DFT results

Formula & Space group & System & Method & Remark & Result \\
\hline
CdSbTe2Cl & C2/m & - & DFT-PBEsol & - & transverse speed of sound in a polycrystal 1.484 km/s; elastic Debye temperature 158.4 K \\
SiN2 & Pa-3 & -2.4% uniaxial strain along [001] & r2SCAN+rVV10 & doubtful & hole mass (harmonic mean over directions) 0.716 m_e \\
Cs2LiAlH6 & Fm-3m & - & hybrid DFT (HSE06) & - & density 3.394 g/cm³; mean distance to the nearest neighbour 2.102 Å; lattice constant a 8.427 Å; mean distance from the Cs site to its 12 nearest neighbours 2.995 Å \\
Sn5C4O & Immm & +1.5% biaxial strain parallel to (001) & MACE-MPA-0 (machine-learned potential) & - & volume 14.0 Å³/atom \\
HfNb3O8 & R-3m & +1% biaxial strain parallel to (0001) & PET-OMAD-S (machine-learned potential) & - & volume 10.3 Å³/atom \\
C22H24S2 & P-1 & at 1 GPa & GAM & doubtful & hole mass (harmonic mean over directions) 3.266 m_e \\
Sr4In2Zn6Sn3Ge5 & Fmm2 & -1.5% biaxial strain parallel to (001) & DFT-PBEsol & - & volume 22.1 Å³/atom \\
Pb2Cd2S3Te & R3m & - & DFT-PBEsol & - & volume 30.8 Å³/atom \\
Ba2Y2Si2O & I4/mmm & - & MACE-MPA-0+D3(BJ) (machine-learned potential) & - & elastic constant C44 30.02 GPa; Poisson's ratio (Hill average) 0.244; longitudinal speed of sound in a polycrystal 4.755 km/s; transverse speed of sound in a polycrystal 2.765 km/s; elastic Debye temperature 306.2 K \\
MgTiCl6 & R-3 & - & hybrid DFT (HSE06) & - & formation energy -1.73 eV/atom \\
Fe5Si & P-62m & - & DFT (r2SCAN) & - & magnetic moment 1.95 μB/atom \\
CaCoS2O8 & C2/m & +0.5% uniaxial strain along [100] & PBEsol+DMFT & - & largest lasting moment of a d shell in the paramagnet 2.886 μB; largest instantaneous moment of a d shell 2.906 μB \\
CsNaLaRuO6 & F-43m & - & DFT (r2SCAN) & - & density of states within about 0.2 eV of the Fermi level 0.543 states/eV per atom \\
RuNi2Ga & P4/mmm & - & MACE-MPA-0 (machine-learned potential) & - & volume 12.4 Å³/atom \\
MnPd3 & P6_3/mmc & - & DFT (LDA) & - & magnetic moment 1.17 μB/atom \\
BiSb & R3m & - & DFT-PBEsol & - & bulk modulus 42 GPa \\